Computed values

r2SCAN predicts that CdLa2BaO5 in I4/mcm, No. 140 has an electrons per atom (filled shells, Ba 5p) of 5.9, a band centre from the valence band top (filled shells, Ba 5p) of -11.59 eV, an electrons per atom (filled shells, La 5d) of 1.2, a band centre from the valence band top (filled shells, La 5d) of -2.19 eV, an electrons per atom (filled shells, La 4f) of 0.2 and a band centre from the valence band top (filled shells, La 4f) of -1.34 eV.